## monoclinic Y6Au2S (P21/c, monoclinic)
DFT (r2SCAN) results
gold electric field gradient (V_zz): 24.3 ×10²¹ V/m²
asymmetry parameter of the electric field gradient at Au: 0.73
magnitude of the Au quadrupole coupling constant: 322 MHz
highest ν_NQR(Au): 174 MHz

## BaPbF6 (R-3), Al on Pb's site, in the growth that favours it most
r2SCAN with HSE06 band edges results
remark: further charges may be stable
midgap formation energy: 0.91 eV

## monoclinic Na3LiU2Se6 (C2/m, monoclinic)
r2SCAN+rVV10 results
E above hull: 3 meV/atom

## GeBi2Te4/In2Se3-tet bilayer
HSE06 with a spin-orbit shift results
calculated E_g(In2Se3-tet): 1.504 eV
calculated E_g(GeBi2Te4): 0.532 eV

## hexagonal YF3 (P63/m, hexagonal), F-site O (O_F), growth conditions giving the lowest defect formation energy
r2SCAN with HSE06 band edges results
midgap formation energy: 0.93 eV

## monoclinic Ba2Au2HgH6 (C2/m, monoclinic), recoil-free γ-ray resonance absorption by gold-197
DFT (r2SCAN) results
quadrupole splitting ΔE_Q of Au: 8.22 mm/s
gold electric field gradient (V_zz): 71.2 ×10²¹ V/m²
asymmetry parameter of the electric field gradient at Au: 0.74

## orthorhombic FeIr5 (Cmmm, orthorhombic)
r2SCAN+SOC results
iron orbital moment m_orb for S ∥ a: 0.089 Bohr magnetons
Fe orbital moment for magnetization along the b axis: 0.091 Bohr magnetons

## amorphous Sr0.8Ta0.2O1.11N0.12 on Si
DFT (r2SCAN) results
remark: a learned potential made the glass; this method failed its lab check
ρ (insulator): 4.996 g/cm3
optical permittivity of the dielectric: 3.357

## monoclinic Tl2HfSe3 (P21/m, monoclinic), Hf-site Gd (Gd_Hf), growth conditions giving the lowest defect formation energy
r2SCAN+rVV10 with HSE06 band edges results
formation energy at the VBM for charge state 0: 0.11 eV
formation energy at the VBM for charge state -1: 0.12 eV

## SrCa2SbO6 (R-3)
DFT (r2SCAN) results
spin wave stiffness D: 534 meV Å²
exchange stiffness coefficient: 1.5 pJ/m

## SrPd4Au2 (I4/mmm)
DFT (r2SCAN) results
gold electric field gradient (V_zz): -7.55 ×10²¹ V/m²
asymmetry parameter of the electric field gradient at Au: 0.00

## Si(111) covered by TaN
DFT (r2SCAN) results
interfacial energy: 0.54 J m-2